## clean TiN(100) surface, reaction TiCl4 → TiCl3* + Cl* at a full inhibitor layer of acetylacetone (enol) (bound by Hacac → C5H7O2* + ½ H2; 3.4 per nm²), less one molecule per cell,, 1.78 nm² cell, gas at 10 Pa
transition-state theory on optB88-vdW//r²SCAN+rVV10 results
remark: not checked against measurements; from a constrained structure, not a true saddle; the rate leaves out the wait in a deeper state, so may be far too fast; the top may be a constrained point on the way into the layer; with estimated vibrations
log10 of the reverse rate constant in s⁻¹ (250 °C): -9.3

## pristine W(110), reaction Hf(NMe2)4 → C8H23HfN4* + H* (by C-H scission; Hf(NMe2)4 = tetrakis(dimethylamido)hafnium) at a full inhibitor layer of FC6H4NH2 (bound by FC6H4NH2 → C6H5NF* + ½ H2; 2.7 per nm²), 1.48 nm² cell, gas at 10 Pa
transition-state theory on r²SCAN+rVV10 results
remark: not checked against measurements; a product has no bond to the surface, and might desorb; other bonds change too; with estimated vibrations
log10 of the reverse rate constant in s⁻¹ (250 °C): -1.0